First-principles data

## hexagonal AgSn2 in P6/mmm, under an applied pressure of 4 GPa
AM05 results
density of states within about 0.2 eV of the Fermi energy: 0.407 states/eV per atom

## orthorhombic Fe2MnNi6Pt3 in Pmm2
PBEsol results
density of states within about 0.4 eV of the Fermi energy: 0.779 states/eV per atom
degree of spin polarisation around EF: -34.96 %
maximum local spin moment: 3.393 Bohr magnetons

## HfRu2VO8 in P-4m2
PET-OMat-S (machine-learned potential) results
shear modulus (VRH average): 41.79 GPa
Hill-averaged Young's modulus: 115.8 GPa
C11: 283.8 GPa
C12: 146.7 GPa
C13: 124.8 GPa
C33: 190.7 GPa

## cubic BiCuLi2 in Fm-3m
PET-MAD-S 1.6 (machine-learned potential) results
remark: without LO-TO splitting
highest-frequency Γ mode without LO–TO splitting: 332 cm-1

## 18H-silicon carbide, -2% (11-20) biaxial strain
PET-MAD-S 1.6 (machine-learned potential) results
total energy per atom referenced to zero strain: 13.36 meV/atom
⟨σ∥⟩ (tension positive): -10.60 GPa

## trigonal Mg6SeTe5 in P3m1
MACE-MPA-0 (machine-learned potential) results
C44: 10.46 GPa
isotropic Poisson ratio (VRH): 0.352
longitudinal sound speed in the polycrystalline material: 3.917 km/s
vt (polycrystal): 1.872 km/s
Debye temperature from elastic constants: 195.5 K

## hexagonal MoSe4W in P-6m2, -1.2% (0001) biaxial strain
GFN1-xTB (tight binding) results
electron effective mass: 0.70 m₀

## monoclinic Co3Cu5 in P2/m
SevenNet-0 (machine-learned potential) results
frequency of the lowest Γ-point optical mode (negative values denote imaginary frequencies): 71.49 cm-1

## rhombohedral AsGaInP in R3m, +1% (0001) biaxial strain, out-of-plane dimension fixed
PBEsol results
total energy per atom referenced to zero strain: 2.115 meV/atom
⟨σ∥⟩ (tension positive): 1.477 GPa

## trigonal As2AuCo in P-3m1, +3% (10-10) biaxial strain
PBE results
volume per atom: 17 Å³ per atom

## tetragonal AgSeTl in P4/mmm, under an applied pressure of 15 GPa
PW91 results
density of states within about 0.2 eV of the Fermi energy: 0.370 states/eV per atom

## orthorhombic GeSi in Pmm2, +0.8% (001) biaxial strain
mBJ results
calculated Eg^dir: 1.214 eV

## AlBN2 in P-6m2
GW (G0W0@LDA) results
calculated Eg^dir: 3.845 eV

## tetragonal B2TaZr in P4/mmm
PBEsol results
volume per atom: 13 Å³ per atom

## low quartz (silicon dioxide), +0.75% (0001) biaxial strain
PBE results
unit cell dimension a: 5.060 Å
c: 5.508 Å
volumetric mass density: 2.450 g/cm³
⟨dNN⟩: 1.636 Å
shortest O nearest-neighbour distance: 1.636 Å
longest O–neighbour distance in the first coordination sphere: 1.639 Å
experiment: unstrained SiO2 (quartz, P3121): a = 4.91, c = 5.394 Å; unstrained SiO2 (α-quartz, P3121): density = 2.6 g/cm³ (single crystal)

## monoclinic HfMo2N3 in C2/m
PBEsol results
remark: without LO-TO splitting
highest-frequency Γ mode without LO–TO splitting: 605 cm-1

## orthorhombic O2SSnTi in Pmm2, under an applied pressure of 5 GPa
PET-MAD-S 1.6 (machine-learned potential) results
volume per atom: 15 Å³ per atom

## tetragonal Al5Au4Ga3 in P-42m, ordered P-42m structure with 58% unlike-atom pairs
SCAN results
remark: doubtful: it includes the strain energy of another functional's geometry
energy relative to the P-43m ordering: 5.288 meV/atom

## orthorhombic O4RuV in Cmmm
r2SCAN results
total density of states (TDOS) at EF: 0.583 states/eV per atom

## tetragonal O6PbSn2Sr in I-42m, uniaxial [110] strain of -1.5%
HSE06@PBE results
calculated energy band gap: 2.5 eV

## hexagonal Al3N8Ta3 in P-6
PBEsol results
electron effective mass: 0.82 m₀

## hexagonal CdH2O2, -2.4% (0001) biaxial strain
PBE+D3(BJ) results
frequency of the lowest Γ-point optical mode (negative values denote imaginary frequencies): 242.8 cm-1
mean high-frequency relative permittivity: 3.509
orientationally averaged refractive index in the long-wavelength limit: 1.873
birefringence (ne − no): -0.174
experiment: unstrained CdH2O2 (P-3m1): refractive index = 1.7 (at 589 nm, along c)

## La2RuTiO6 in Fm-3m
LDA results
calculated Eg^dir: 0.993 eV

## Ga2AlAs3 in P3m1, -1.2% biaxial strain in the (0001) plane
HSE06@PBE results
calculated Eg^dir: 1.554 eV

## tetragonal BrCs6IO2 in P4/mmm
PBE results
volumetric mass density: 4.126 g/cm³
⟨dNN⟩: 3.203 Å
unit cell dimension a: 5.930 Å
c: 11.86 Å
mean bond length between the Cs site and its 2 nearest neighbours: 2.965 Å

## cubic GeHfO6Sr2 in Fm-3m, under an applied pressure of 5 GPa
LDA results
B0: 224 GPa

## monoclinic B4Co2FeNi in Pm
MACE-MPA-0 (machine-learned potential) results
shear modulus (VRH average): 121.9 GPa
Hill-averaged Young's modulus: 316.8 GPa
isotropic Poisson ratio (VRH): 0.300
longitudinal sound speed in the polycrystalline material: 7.633 km/s
vt (polycrystal): 4.082 km/s
Debye temperature from elastic constants: 683.8 K

## monoclinic PtSe2Te2W in P2/m
rev-vdW-DF2 results
volume per atom: 24 Å³ per atom

## tetragonal N5Sc4Y in I4/m
PW91 results
remark: doubtful: it includes the strain energy of another functional's geometry
ΔHf: -2.1 eV per atom

## tetragonal Ca2O6TiZr in P4/mmm
revTPSS results
remark: doubtful: it includes the strain energy of another functional's geometry
ΔHf: -3.1 eV per atom

## tetragonal Co6FePt7 in P4/mmm, -0.5% (001) biaxial strain
EAM (force field) results
volume per atom: 13 Å³ per atom

## monoclinic O7ScSi2Y in C2/c, ordered C2 structure with 33% unlike-atom pairs
MACE-MPA-0 (machine-learned potential) results
shear modulus (VRH average): 61.06 GPa
Hill-averaged Young's modulus: 160.7 GPa
highest phonon frequency at q = 0 for the cell used in the calculation: 1059 cm-1
relative energy vs. the C2 ordering with 100% heteroatomic pairs: 19.67 meV/atom
isotropic Poisson ratio (VRH): 0.316
longitudinal sound speed in the polycrystalline material: 7.944 km/s